* tetragonal InVO₄ (#113): GGA-PBE calculated smallest direct gap 1.062 eV
* orthorhombic ordered Sc₀.₇₅Al₀.₂₅N (#47), biaxially strained by -0.75% in the (100) plane: HSE03 calculated smallest direct gap 1.087 eV